Computed values

BeSr2TeO6 [Fm-3m] was studied in r2SCAN, where its formation energy equals -2.31 eV per atom.

Within r2SCAN+rVV10, BiPt2TeBr2 [Pmmm] is found to have a density of 8.88 g/cm³, an energy above competing phases of 109 meV/atom, a cohesive energy of 3.78 eV/atom and a states at Fermi level of 0.16 per eV per atom.

MgCo2O3 [C2/m] was studied in r2SCAN+U, where its computed band gap equals 2.72 eV.

CO [P213] was studied in r2SCAN+rVV10, where its computed least direct gap equals 6.47 eV.

LiRbF2 [I-42d] was studied in r2SCAN+rVV10, where its magnetic moment equals 0.00 μB per atom.

TaSnSe2 [P63/mmc] was studied in HSEsol, where its formation energy equals -0.75 eV per atom.

W2Rb3F9 [R3m] was studied in r2SCAN+U, where its formation energy equals -2.74 eV per atom.

HgIBr [Pmn21] was studied in r2SCAN+D4, where its density equals 6.01 g/cm³ and its energy above competing phases equals 35 meV/atom.

Co(HF2)F [C2/c] was studied in r2SCAN, where its volume equals 11.0 Å³ per atom.

B2O3 [C2/c] was studied in r2SCAN+rVV10, where its density equals 2.43 g/cm³, its energy above competing phases equals 43 meV/atom and its cohesive energy equals 6.77 eV/atom. Measurements on B2O3 (amorphous) find a density of 1812 kg/m³ (298 K). Measurements on B2O3 (phase not stated) find a cohesive energy of 3145.7 kJ/mol (298 K, enthalpy of atomisation at 298.15 K).

YO2H2F [P21/m] was studied in r2SCAN+rVV10, where its density equals 4.17 g/cm³, its energy above competing phases equals -8 meV/atom and its cohesive energy equals 5.30 eV/atom.

CuLa2CsSe6 [C2/c] was studied in HSE06, where its computed least direct gap equals 1.52 eV.

Within HSE06, IrThSb [F-43m] is found to have a computed least direct gap of 1.07 eV.

Within r2SCAN+U, RbFeTiO4 [P321] is found to have a volume of 18.4 Å³ per atom.

Within DD-r2SCANH with spin-orbit coupling, ZnBe3Se4 [P-43m] is found to have a computed band gap of 3.93 eV.

Within r2SCAN+rVV10, Al3LiP2Se2 [P-4m2] is found to have a volume of 21.5 Å³ per atom.

Within PBEsol, harmonic, BiNaO2 [C2/c] (element: Na) is found to have a lowest optical phonon at Γ (negative if imaginary) by PBEsol of 74 cm⁻¹, a highest phonon at Γ without the LO shift by PBEsol of 450 cm⁻¹, a lowest phonon among the waves that double the cell (negative if imaginary) by PBEsol of 35 cm⁻¹, a most imaginary phonon (negative, or 0 if there is none) by PBEsol of 0 cm⁻¹, a top of the phonon spectrum by PBEsol of 560 cm⁻¹ and a mean phonon frequency by PBEsol of 229 cm⁻¹.

Mn6NaGe6 [P6/mmm] was studied in PBE, where its density equals 6.94 g/cm³, its cohesive energy equals 3.71 eV/atom and its states at Fermi level equals 0.52 per eV per atom.

Os3Mg2Li [R-3m] was studied in r2SCAN, where its density equals 11.04 g/cm³, its energy above competing phases equals 187 meV/atom, its cohesive energy equals 4.77 eV/atom and its states at Fermi level equals 0.32 per eV per atom.

Within HSE06, AuNaSe [Fddd] is found to have a computed band gap of 2.63 eV.

Within HSE06, Bi2CaCl2 [R-3m] is found to have a computed band gap of 1.01 eV.

IrSr2K3O6 [C2/m] was studied in r2SCAN, where its volume equals 16.1 Å³ per atom.

Co4LuB4 [P42/nmc] was studied in PBE, where its density equals 8.78 g/cm³, its energy above competing phases equals -9 meV/atom, its cohesive energy equals 5.98 eV/atom and its states at Fermi level equals 0.63 per eV per atom.

OsNd2NaO6 [P21/c] was studied in HSE06 (remark: 4f levels left out), where its computed least direct gap equals 2.77 eV.